SCAN run on Sn4Cu2AuCo in P2/m, -3% biaxial strain in the (001) plane finished: calculated band gap = 0.0 eV
SevenNet-l3i5 (machine-learned potential) run on NaYMn2O6 in P-6m2 finished: V/N = 11 Å3/atom
SevenNet-l3i5+D3(BJ) (machine-learned potential) run on In2GaAlO6 in P-6m2, -1.5% biaxial strain in the (11-20) plane finished: V/N = 11 Å3/atom
HSE06@PBE run on Ga3Al5N8 in Cm, -0.5% biaxial strain in the (001) plane finished: calculated smallest valence-to-conduction band gap at the same k-point = 4.640 eV